| Crystal | System | Method | Remark | Harmonic frequency [cm⁻¹] |
|---|---|---|---|---|
| clean Si(001)-2×1 | band of the bend of SiH bonded to C and two Si (mixed with the skeletal bend at C bonded to four Si; C-Si stretch of SiH bonded to C and two Cl; the higher in wavenumber of 2 such; one mode per cell) at the reacting site after the step SiH2Cl2(g) → SiHCl2* + H* (at the two atoms of one dimer (bare Si and bare C)), 2.4 nm² cell | PBEsol | the product may have lower forms | 708 |
| hydroxylated α-cristobalite SiO2(101) (single silanols, 4.9 OH/nm²) | band of the antisymmetric N-C stretch of CH3 bonded to N (mixed with the rock of CH3 bonded to N; the higher in wavenumber of 2 such; one mode per cell) at the reacting site before the step O-Hf(C5H5)(NMe2)2* → O-HfH(C5H5)(NMe2)* + MeN=CH2 (earlier: HfCp(NMe2)3 binds at O-H and loses NMe2 as HNMe2), 1.6 nm² surface cell | PBEsol | such values missed their lab check in r2SCAN+rVV10 | 1171 |